DFT results

ReMoB₂ (#38) by HSEsol -> density of states within about 0.2 eV of the Fermi level 0.344 states/eV per atom, mean Fermi velocity 7.638 10⁵ m/s
Mg₂Ir₂P (#127) by HSEsol -> theoretical band gap 0.00 eV